Formula & Space group & System & Theory & Remark & Result \\
\hline
monoclinic Br$_{6}$In$_{2}$Nb & C2/m & - & LDA & - & mean density of states in a window of roughly ±0.2 eV centred on E$_{F}$ 0.995 states/eV per atom \\
orthorhombic La$_{4}$LiPd$_{3}$ & Pmm2 & at the lattice parameters of La$_{4}$Au$_{3}$Li & HSE06 & - & mean density of states in a window of roughly ±0.2 eV centred on E$_{F}$ 0.710 states/eV per atom \\
orthorhombic AgZn$_{5}$ & Cmmm & - & SCAN+rVV10 & - & mean density of states in a window of roughly ±0.2 eV centred on E$_{F}$ 0.273 states/eV per atom \\
orthorhombic CuPPtTe$_{2}$ & Cmc2$_{1}$ & (100) biaxial strain, ε$_{∥}$ = +2%, ε$_{⊥}$ = 0 & r2SCAN & - & mean density of states in a window of roughly ±0.2 eV centred on E$_{F}$ 0.245 states/eV per atom; E$_{strain}$ 11.13 meV/atom; average in-plane stress (tensile positive) 3.982 GPa \\
tetragonal Cd$_{2}$Pt$_{2}$SeTe$_{3}$ & I4/mmm & - & PBEsol & - & mean density of states in a window of roughly ±0.2 eV centred on E$_{F}$ 0.454 states/eV per atom \\
hexagonal Cu$_{3}$Sn & P6$_{3}$/mmc & ε$_{biax}$ = -1.2% in the (11-20) plane & r2SCAN & doubtful & mean density of states in a window of roughly ±0.2 eV centred on E$_{F}$ 0.273 states/eV per atom \\
tetragonal PdSi$_{2}$V$_{2}$ & P4/mbm & - & PBEsol & - & mean density of states in a window of roughly ±0.2 eV centred on E$_{F}$ 0.836 states/eV per atom \\
trigonal Hf$_{2}$S$_{2}$Se$_{4}$V & P-3m1 & -0.8% uniaxial deformation along [0001] & v2-sregTM & - & mean density of states in a window of roughly ±0.2 eV centred on E$_{F}$ 0.246 states/eV per atom; degree of spin polarisation around E$_{F}$ 78.60 %; maximum site-projected spin moment 1.282 μB \\
rhombohedral MnS$_{2}$Te & R-3m & ε$_{biax}$ = +1% in the (0001) plane & LDA & - & mean density of states in a window of roughly ±0.2 eV centred on E$_{F}$ 0.685 states/eV per atom; mean magnitude of the group velocity on the Fermi surface 3.702 10⁵ m/s; degree of spin polarisation around E$_{F}$ -53.15 %; maximum site-projected spin moment 1.884 μB; volumetric magnetocrystalline anisotropy K$_{mc}$ (positive for easy axis, negative for easy plane) -1.531 MJ/m³; m$_{L}$ (most magnetic element) 0.019 μB \\
tetragonal FeGaPt$_{2}$ & I4/mmm & +2% uniaxial deformation along [001] & OFR2 & - & mean density of states in a window of roughly ±0.2 eV centred on E$_{F}$ 0.394 states/eV per atom; mean magnitude of the group velocity on the Fermi surface 5.603 10⁵ m/s; degree of spin polarisation around E$_{F}$ -35.08 %; maximum site-projected spin moment 2.995 μB \\
TaMo2S3Se3 & Cm & +1% biaxial strain in the (001) plane & LDA & - & mean density of states in a window of roughly ±0.2 eV centred on E$_{F}$ 0.352 states/eV per atom \\
tetragonal In$_{2}$Mg$_{2}$PdPtZr$_{2}$ & P-4m2 & - & LDA & - & mean density of states in a window of roughly ±0.2 eV centred on E$_{F}$ 0.378 states/eV per atom \\